Computed values

Task: estimate the DFT (r2SCAN) result for a neutral Zr vacancy (site 2 of 2) in Zr3Ta5C8 (space group C2/m) (48-atom cell, from the pure elements).
Answer: formation enthalpy 6.21 eV

Task: estimate the PET-OMat-S (machine-learned potential) result for a neutral vacant Ga site in gallium aluminum nitride GaAl7N8 (space group Amm2) (64-atom cell, from the pure elements).
Answer: formation enthalpy 5.08 eV

Task: estimate the MACE-MPA-0 (machine-learned potential) result for a neutral vacant Al site in Nb-Ni-Al compound NbNi2Al (space group P63/mmc) (32-atom cell, from the pure elements).
Answer: formation enthalpy 3.02 eV

Q: What does DFT (PBEsol) give for a neutral vacant Ge site (site 1 of 2) in Y6Ge3Se2Te (space group C2/m) (36-atom cell, from the pure elements)?
A: The formation enthalpy is 2.07 eV.

Q: What does DFT (r2SCAN) give for a neutral vacant N site (site 2 of 8) in scandium gallium aluminum nitride Sc3GaAl4N8 (space group Cm) (32-atom cell, from the pure elements)?
A: The formation enthalpy is 4.62 eV.

Task: estimate the DFT (PBEsol) result for a neutral Zr-on-Al antisite in ZrGa2Al (space group I-4m2) (36-atom cell, from the pure elements).
Answer: formation enthalpy 1.00 eV

Task: estimate the DFT (r2SCAN) result for neutral F at an interstitial site in cadmium iron oxide CdFe2O4 (space group I41/amd) (28-atom cell, from the pure elements).
Answer: formation enthalpy -0.78 eV

Q: What does DFT (r2SCAN) give for a neutral vacant Ni site in Ni-Cu compound Ni2Cu7 (space group P-31m) (27-atom cell, Ni-rich)?
A: The formation enthalpy is 1.24 eV.

Q: What does optB88-vdW give for a neutral Ru-on-Mo antisite (next to 8 Mo) in Mo8Ru (space group I4/mmm) (27-atom cell, Ru-rich) (remark: doubtful: it includes the strain energy of another functional's geometry)?
A: The formation enthalpy is 0.64 eV.

Q: What does hybrid DFT (HSE06) give for neutral F at an interstitial site in SnGe9Si2 (space group P-4m2) (48-atom cell, from the pure elements) (remark: doubtful: it includes the strain energy of another functional's geometry)?
A: The formation enthalpy is -1.55 eV.

Task: estimate the DFT (PBEsol) result for a neutral vacant O site (5-fold site) in lanthanum nickel oxide LaNiO3 (space group Imma) (40-atom cell, from the pure elements) (remark: doubtful).
Answer: formation enthalpy 2.35 eV

Task: estimate the PET-MAD-S 1.6 (machine-learned potential) result for a neutral Zn antisite on the Cu site in copper zinc gallium selenide CuZn2GaSe4 (space group R3m) (32-atom cell, from the pure elements).
Answer: formation enthalpy -1.01 eV

Task: estimate the DFT (r2SCAN) result for a neutral Al antisite on the Ir site in Zr-Ir-Rh-Al compound Zr3Ir2RhAl3 (space group P31m) (27-atom cell, from the pure elements).
Answer: formation enthalpy 1.43 eV

Q: What does PET-OMat-S (machine-learned potential) give for a neutral vacant S site (site 3 of 4) in thallium chromium sulfide TlCr5S8 (space group C2/m) (28-atom cell, from the pure elements) (remark: not the ground state)?
A: The formation enthalpy is 2.31 eV.

Task: estimate the DFT (r2SCAN) result for a neutral Mg antisite on the Y site in Mg-Y-Cu compound MgY2Cu2 (space group P4/mbm) (30-atom cell, from the pure elements).
Answer: formation enthalpy 0.67 eV

Q: What does rVV10 give for the neutral Hf self-interstitial in hafnium tantalum platinum sulfide HfTa2Pt2S10 (space group P-1) (30-atom cell, from the pure elements)?
A: The formation enthalpy is -2.35 eV.

Task: estimate the r²SCAN+SOC result for a neutral C interstitial in HfPd14Al (space group P4/mmm) (32-atom cell, from the pure elements) (remark: doubtful: it includes the strain energy of another functional's geometry).
Answer: formation enthalpy 0.71 eV

Task: estimate the hybrid DFT (HSE06) result for the neutral Sn self-interstitial in tin bismuth phosphide Sn4Bi2P (space group R-3m) (28-atom cell, from the pure elements) (remark: doubtful: it includes the strain energy of another functional's geometry).
Answer: formation enthalpy 1.06 eV

Q: What does DFT (PBEsol) give for a neutral vacant Sr site (site 1 of 4) in strontium titanium oxide Sr4Ti4O11 (space group Pmm2) (38-atom cell, from the pure elements)?
A: The formation enthalpy is 3.28 eV.

Task: estimate the DFT (PBEsol) result for a neutral Ta vacancy in Li3TaO4 (space group C2/m) (48-atom cell, from the pure elements).
Answer: formation enthalpy 16.41 eV

Q: What does PET-OMat-S (machine-learned potential) give for a neutral vacant Cl site in H6CoN2Cl2 (space group Imma) (44-atom cell, from the pure elements)?
A: The formation enthalpy is 2.39 eV.

Q: What does PET-OMat-S (machine-learned potential) give for a neutral vacant Sb site (site 3 of 3) in Al3GaAsSb3 (space group P3m1) (32-atom cell, from the pure elements)?
A: The formation enthalpy is 2.99 eV.

Q: What does hybrid DFT (HSE06) give for a neutral Zn vacancy (site 1 of 3) in Cd2Zn3SSe4 (space group R3m) (30-atom cell, from the pure elements) (remark: doubtful: it includes the strain energy of another functional's geometry)?
A: The formation enthalpy is 4.42 eV.

Task: estimate the BEEF-vdW result for a neutral Fe antisite on the Zn site in Fe-Ni-Zn compound FeNi9Zn2 (space group P4/mmm) (48-atom cell, from the pure elements) (remark: doubtful: it includes the strain energy of another functional's geometry).
Answer: formation enthalpy -0.07 eV

Task: estimate the r²SCAN+rVV10 result for a neutral Co vacancy in CoAgCu4 (space group P4mm) (54-atom cell, from the pure elements) (remark: doubtful: it includes the strain energy of another functional's geometry).
Answer: formation enthalpy 0.94 eV

Q: What does hybrid DFT (HSE06) give for a neutral vacant O site in gadolinium nickel oxide GdNi2O4 (space group I41/a) (28-atom cell, from the pure elements) (remark: doubtful: it includes the strain energy of another functional's geometry)?
A: The formation enthalpy is 2.17 eV.

Q: What does SevenNet-l3i5 (machine-learned potential) give for a neutral Zn vacancy (site 2 of 3) in MgZn7O8 (space group I-42m) (32-atom cell, from the pure elements)?
A: The formation enthalpy is 5.34 eV.

Task: estimate the DFT-LDA result for a neutral Se-on-Sb antisite (site 3 of 4) in a sheet of Bi2Sb4SeTe8 (30-atom cell, from the pure elements) (remark: doubtful: it includes the strain energy of another functional's geometry).
Answer: formation enthalpy 1.26 eV

Q: What does r²SCAN+SOC give for a neutral vacant Pd site in palladium thallium selenide Pd3Tl2Se2 (space group R-3m) (28-atom cell, from the pure elements) (remark: doubtful: it includes the strain energy of another functional's geometry)?
A: The formation enthalpy is 0.67 eV.

Q: What does DFT (PBEsol) give for a neutral P vacancy (site 6 of 6) in In3GaAl2P6 (space group Cm) (36-atom cell, from the pure elements) (remark: doubtful)?
A: The formation enthalpy is 2.73 eV.

Task: estimate the DFT (PBEsol) result for a neutral vacant Sr site (site 1 of 2) in strontium tantalum titanium oxide Sr3Ta2TiO9 (space group P-3m1) (45-atom cell, from the pure elements).
Answer: formation enthalpy 1.92 eV

Q: What does r²SCAN+D3(BJ) give for a neutral vacant Se site in Zn2CdSSe2 (space group I-4m2) (30-atom cell, from the pure elements) (remark: doubtful: it includes the strain energy of another functional's geometry)?
A: The formation enthalpy is 2.98 eV.